Formula & Symmetry & Case & Functional & Remark & Result \\
\hline
dipolar dissociation (DD) channel e⁻ + ZnH(NiPr$_2$) → H⁻ + [Zn(NiPr$_2$)]⁺ + e⁻ (gas phase) & - & - & B2GP-PLYP-D3(BJ)//ωB97X-D3(BJ) & not checked against measurements; a ground state's spin is unsure & thermochemical threshold energy at 0 K 9.86 eV \\
gas-phase reaction AlMe2Cl + HF → AlMe2F + HCl & - & - & PBE0-D3(BJ) & - & reaction enthalpy at 298 K -16.4 kJ/mol; reaction entropy at 298 K and 1 bar 8 J/(mol K) \\
cassiterite (tin(IV) oxide) & - & Cu in an interstitial position, at the lowest point of the migration energy curve & DFT (r2SCAN) & not checked against measurements & relaxation volume (charge +2, Fermi level at the valence band top) 8.6 Å³; relaxation volume (charge +2, Fermi level at the conduction band bottom) 25.8 Å³ \\
ZrO2 & Pca21 & Sr on Zr's site & DFT (r2SCAN) & - & unpaired electrons (charge 0) 0.0; unpaired electrons (charge -1) 1; unpaired electrons (charge -2) 0.0 \\
amorphous gallium-zinc oxide (1:5 Ga:Zn) & - & Zn atom (bonded to 4 O; 3.53 Å from the defect) at an O vacancy holding one H (charge -1; as H on metal; the missing O was bonded to 4 Zn; nearest metals Zn at 1.7 Å, Zn at 2.1 Å, Zn at 2.2 Å, Zn at 2.7 Å and Ga at 3.1 Å) & DFT (r2SCAN) & not checked against measurements; a learned potential made the glass; it may ionize in a larger cell; metals trap two of the electrons, and in HSE06 such forms are almost never as stable as charge +1; without the cell's charged background, about 0.2 eV higher per unit of positive charge; with the core hole its sign may differ & initial-state Zn 1s binding-energy shift (relative to its element's mean in the defect-free film) 0.10 eV; initial-state Zn 1s binding-energy shift (relative to the same atom without the defect) -0.03 eV \\
methyl-functionalized amorphous SiO$_2$ (model of SiOCH) with 2.8 Si-CH$_3$/nm² and 1.4 OH/nm² & - & reaction O-H* + Ru(EtCp)(dmpd) → O-Ru(dmpd)* + EtCpH (Ru(EtCp)(dmpd) = (2,4-dimethylpentadienyl)(ethylcyclopentadienyl)ruthenium), in-plane cell area 1.45 nm² & r²SCAN+rVV10 & one patch of a glass that a learned potential made; the slab may have a lower form & Bader charge of the reacting O atom at the transition state -1.57 e; Bader charge of the reacting H atom at the transition state 0.21 e; Bader charge of the reacting Ru atom at the transition state 0.82 e \\
step from cyclo[C(CC)CCHCHCHCH]* and O* (initial state) to cyclo[C(CC)CCCHCHCH]* and OH* (final state) on the Ru(10-15) facet & - & - & harmonic transition-state theory on r²SCAN+rVV10//rev-vdW-DF2 & the same calculation in rev-vdW-DF2 missed its lab check on barriers & log10 of the forward rate constant in s⁻¹ (200 °C, per site at unit coverages) -5.6; log10 of the forward rate constant in s⁻¹ (300 °C, per site at unit coverages) -2.3; log10 of the forward rate constant in s⁻¹ (400 °C, per site at unit coverages) 0.0; log10 of the backward rate constant in s⁻¹ (300 °C, per site at unit coverages) 0.8 \\
the first transition state in the aqueous cleavage of the Ge-O bond of Ge(OH)F2-OGe(OH)3 (a cluster model of GeO2) by HCl & - & 3 further explicit waters, etchant at 1 mol/L, its parts already together, associative path; at this point: Ge-Cl forms & B3LYP-D4/C-PCM & - & Ge-O distance (bond to the leaving group) 1.742 Å; magnitude of the imaginary frequency 59 cm-1; Ge-Cl distance (forming bond) 3.115 Å; angle between the forming bond and the bond to the leaving group 82 degrees \\
amorphous InGaZnO$_4$ with 6.9 OH groups/nm² & - & N atom (in C8H25N4Zr; bonded to 2 C and Zr; one of 2 alike) of reacted Zr(NMe2)4 (turned into C8H25N4Zr (with H from the slab, on Ga and O)), θ = 0.86 nm⁻² & HSE06 ΔSCF on r²SCAN+rVV10 geometries & its lab check passed, but had no case like this; one small patch, and a learned potential made the glass; the surface is metastable, as it has a lower form; other products may be lower & core-level N 1s binding energy (from the vacuum level of the adsorbate-free surface, calibrated to one measured line) 402.31 eV \\
Cu(111) (clean surface) & - & C atom (bonded to 3 H and In; one of 3 alike) of intact adsorbed InMe3, θ = 1.14 nm⁻² & r²SCAN+rVV10 & at best metastable, as a reacted form is lower & shortest bond length C-H 1.09 Å; longest bond length C-H 1.10 Å; bond length C-In 2.22 Å; height above the adsorbate-free surface's top heavy atom 3.0 Å \\
non-crystalline In–Ga–Zn oxide with [In]:[Ga]:[Zn] = 5:1:6 & - & O atom (bonded to 2 In and 2 Zn; 3.37 Å from the defect) at interstitial H (charge -1; as a hydroxyl; nearest metals Zn at 2.4 Å, Ga at 2.5 Å, Zn at 2.6 Å, In at 2.8 Å and In at 3.0 Å) & DFT (r2SCAN) & not checked against measurements; a learned potential made the glass; it may ionize in a larger cell; metals trap two of the electrons, and in HSE06 such forms are almost never as stable as charge +1; without the cell's charged background, about 0.2 eV higher per unit of positive charge; with the core hole its sign may differ & initial-state O 1s binding-energy shift (relative to its element's mean in the defect-free film) 0.20 eV; initial-state O 1s binding-energy shift (relative to the same atom without the defect) -0.27 eV \\
Ru_i in amorphous HfO$_2$ & - & in the 0 charge state, mean over the most stable site of each cell & PBEsol on r²SCAN geometries & not checked against measurements; a learned potential made the glass & solution energy (against bulk Ru) 2.91 eV; solution energy (against a free Ru atom) -4.86 eV \\
Al8Mo3 & C2/m & Al on Mo's site paired with one Mo vacancy, cell with β = 101° & PBEsol + transition-state theory with r²SCAN vibrations & the same calculation in r2SCAN missed its lab check on diffusion in compounds; a lower path may exist & log10 of the defect's own diffusion coefficient in cm²/s at 300 °C (along b) -35.1 \\
the reaction (Cp)* → cyclo[CCHCHCHCH]* + H* on Ni(111) & - & - & rev-vdW-DF2 & this method missed its lab check & activation barrier from the adsorbed reactant 1.19 eV \\
4H-carborundum & - & O-vacancy pair (O$_{\mathrm{C}}$–V$_{\mathrm{C}}$), 4H polytype, charge -1, spin 1/2, on the hexagonal site of C and the quasi-cubic site of C, about Cs symmetry, nucleus: O with 3 Si at 1.81 to 1.85 Å, part of the defect, 2.83 Å from the atom with the most spin & r²SCAN on HSE06 geometries & in a test radical the isotropic part was over 25% off the all-electron value & isotropic ¹⁷O hyperfine coupling a -71.6 MHz; axial ¹⁷O hyperfine coupling b (A∥ = a + 2b) -1.52 MHz \\
isolated neutral B–Rb atom pair & - & lowest electronic state located, positive if the negative end points away from Rb & scalar-relativistic r²SCAN & - & dipole moment (1.5 Å apart) 6.95 D; dipole moment (1.6 Å apart) 6.99 D; dipole moment (1.8 Å apart) 7.02 D; dipole moment (2 Å apart) 7.18 D; dipole moment (2.2 Å apart) 7.57 D; dipole moment (2.4 Å apart) 8.17 D \\
amorphous indium-zinc oxide (1:3 In:Zn) & - & Zn atom (neighbours O at 1.90, 1.95, 2.03 and 2.14 Å; H at 2.02 Å; nearest metal Zn at 2.83 Å; 2.02 Å from the defect) at interstitial H (charge 0; as H on metal; nearest metals Zn at 1.7 Å, Zn at 2.0 Å, Zn at 2.0 Å, Zn at 2.7 Å and Zn at 3.1 Å) & HSE06 on r²SCAN geometries & a learned potential made the glass; the structure isn't a minimum in HSE06; the isotropic part lacks core polarization; this form is never the stable one in HSE06 & isotropic ⁶⁷Zn hyperfine coupling -22.9 MHz; principal ⁶⁷Zn hyperfine value (smallest in size) -20.3 MHz; principal ⁶⁷Zn hyperfine value (middle in size) -22.4 MHz; principal ⁶⁷Zn hyperfine value (largest in size) -25.9 MHz \\
H loss from cyclo[CCCH$_2$CH$_2$CHCHCH$_2$CH]* to the surface, giving cyclo[CCCH$_2$CHCHCHCH$_2$CH]* + H*, on Rh(211) & - & - & harmonic transition-state theory on rev-vdW-DF2 & this method missed its lab check on barriers & log10 of the forward rate constant in s⁻¹ (200 °C) 7.3; log10 of the forward rate constant in s⁻¹ (300 °C) 8.3; log10 of the forward rate constant in s⁻¹ (400 °C) 9.0; log10 of the backward rate constant in s⁻¹ (300 °C, per site at unit coverages) 6.2 \\
InAs (F-43m) with 6.25% of the In atoms replaced by Y (1.1×10²¹ cm⁻³) & - & neutral dopant in a periodic supercell, lattice parameters fixed at undoped r2SCAN+rVV10 values, -43m site symmetry & DFT (r2SCAN) & not checked against measurements & mean nearest-neighbor distance of Y 2.746 Å; displacement of Y from the lattice site 0.00 Å; mean nearest-neighbor distance of the replaced atom in the undoped host 2.634 Å \\
substitutional Hf on an In site near the amorphous HfO$_2$/amorphous In$_3$GaZn$_2$O$_8$ interface & - & at a depth of 3.1 Å in amorphous In$_3$GaZn$_2$O$_8$ from interface 1 & HISS & one site in one model; shallow levels aren't counted & stable charge across the gap of amorphous In3GaZn2O8 1 e \\
Si(100)-(2×1) with each dimer carrying NH$_2$ on one atom and H on the other, NH$_2$ always on the same side of the row & - & reaction N-H* + Hf(NEtMe)4 → N-Hf(NEtMe)3* + HNEtMe (first ligand exchange), in-plane supercell area 1.18 nm² & r²SCAN+rVV10 & - & length of the new Hf-N bond in the product 2.07 Å \\
CaPt2 & P63/mmc & r2SCAN structure & r²SCAN with spin–orbit coupling + Boltzmann transport with a constant relaxation time & the same calculation in r2SCAN missed its lab check on Hall coefficients for a constant mean free path; a component's sign depends on the scattering that is assumed & ordinary weak-field Hall coefficient at 295 K (negative if electron-like) (field along a) -6.59 ×10⁻¹⁰ m³/C; ordinary weak-field Hall coefficient at 295 K (negative if electron-like) (field along c) 6.32 ×10⁻¹⁰ m³/C; ordinary weak-field Hall coefficient at 295 K (negative if electron-like) (averaged over directions) -2.29 ×10⁻¹⁰ m³/C \\
polar Pca2₁ phase of ZrO$_2$ with 9.38 cat.% Sc and 9.38 cat.% V & - & unstressed, one Zr$_{26}$Sc$_3$V$_3$O$_{64}$ special quasi-random structure, single-domain, long axis labelled 1, positive 3 along the polarization relative to the fluorite parent phase & DFT-LDA & not checked against measurements; functionals disagree widely & piezoelectric constant d33 -13.8 pm/V; piezoelectric constant d33,f of a clamped film (along c) -12.63 pm/V \\
a parallel bilayer of H-MoTe2 in AbA BcB stacking & - & at +2% biaxial strain, sites lettered from the bottom, anions in capitals & rev-vdW-DF2 & not checked against measurements & valence band maximum relative to the vacuum above -4.947 eV; conduction band minimum relative to the vacuum above -4.260 eV \\